Relaxed structures from a DFT study of the gas-phase protolysis WH(CH3O)Cp2 + CH3OH → W(CH3O)2Cp2 + H2

They can include metastable forms and fragments. Learned potentials proposed many of the starting structures.

A free molecule (12 C, 16 H, 2 O and 1 W atoms, singlet), relaxed in ωB97X-D3(BJ):
31
pbc="F F F"
W 0.24 0.161 0.16
C 0.794 -0.623 -2.748
H -0.118 -0.149 -3.157
H 0.554 -1.694 -2.61
H 1.595 -0.544 -3.508
O 1.249 -0.01 -1.575
C -2.371 -1.174 -0.431
H -2.964 -0.305 -0.075
H -2.298 -1.874 0.428
H -2.965 -1.678 -1.217
O -1.132 -0.814 -0.948
C 1.043 -0.327 2.2
H 1.072 0.358 3.041
C -0.019 -1.258 1.926
H -0.934 -1.396 2.497
C 0.458 -2.096 0.869
H -0.124 -2.862 0.36
C 1.737 -1.674 0.483
H 2.286 -2.05 -0.377
C 2.118 -0.55 1.27
H 3.077 -0.037 1.235
C -1.263 1.879 -0.508
H -2.074 1.629 -1.189
C 0.018 2.288 -0.904
H 0.352 2.386 -1.935
C 0.861 2.366 0.242
H 1.894 2.707 0.257
C 0.033 2.041 1.373
H 0.321 2.149 2.413
C -1.282 1.688 0.909
H -2.154 1.464 1.519

The reactants' complex (12 C, 18 H, 2 O and 1 W atoms, singlet), relaxed in ωB97X-D3(BJ):
33
pbc="F F F"
W -0.18 -0.494 0.475
C 0.679 2.391 0.668
H -0.363 2.703 0.881
H 1.179 2.259 1.65
H 1.18 3.228 0.147
O 0.75 1.24 -0.121
C -2.018 -1.527 -0.312
H -2.061 -2.584 -0.564
C -2.308 -0.928 0.96
H -2.629 -1.458 1.852
C -2.215 0.508 0.828
H -2.433 1.249 1.594
C -1.92 0.767 -0.537
H -1.71 1.743 -0.972
C -1.78 -0.45 -1.232
H -1.514 -0.535 -2.283
C 0.666 -2.426 1.273
H 0.384 -3.413 0.912
C 0.053 -1.686 2.339
H -0.78 -2.025 2.948
C 0.797 -0.465 2.547
H 0.627 0.282 3.319
C 1.887 -0.504 1.635
H 2.599 0.304 1.474
C 1.812 -1.671 0.852
H 2.498 -1.944 0.053
H 0.516 -0.953 -0.994
C 1.188 0.952 -3.537
H 2.223 1.324 -3.409
H 1.19 -0.135 -3.324
H 0.908 1.092 -4.594
O 0.262 1.65 -2.736
H 0.513 1.509 -1.793
